[rVV10] MoSSe (space group P-3m1), ultrathin sheet, number of layers: 2: ionization energy = 5.9 eV
[r2SCAN meta-GGA] aluminum nitride (AlN), (11-20)-oriented surface, film thickness 9.3 Å: ionization energy = 6.1 eV; vs lab value: AlN (P63mc): ionisation energy 9.5 eV (air-exposed epitaxial film, unchanged after sputter and anneal, synchrotron ARUPS)
[GGA-PBEsol] Cd2SSe(11-20) surface (space group P3m1), film thickness 6.3 Å: ionization energy = 6.0 eV
[GGA-PBEsol] In4GaP4As (space group Cm), (010) surface, 4.1 Å film: ionization energy = 5.4 eV